First-principles data

SevenNet-l3i5 (machine-learned potential) gives the point defect V_Sn^{0} (site 1 of 2) in orthorhombic Ag-Cu-Sn compound Ag3Cu3Sn2 in #25 (under -0.75% of biaxial strain in the (100) plane (on the ordered crystal's own axes), 32-atom cell, from the pure elements) (remark: doubtful: it relaxed to a cell whose proportions differ from the given one's by over 8%) an E_form of 0.84 eV.
WC predicts that the (100) surface plane of orthorhombic manganese phosphide (MnP) in #62 (7.7 Å film) has a net magnetic moment μ of 0.84 μ_B/atom.
PBEsol+SOC gives tetragonal Mg2SnSiP4 in #82 an electron effective mass of 0.51 mₑ.
PBEsol gives the (010) surface of Ti2CN in Cmmm (4.2 Å film) a density of electronic states g(E) within roughly 0.2 eV on either side of the Fermi level of 0.379 states/eV per atom.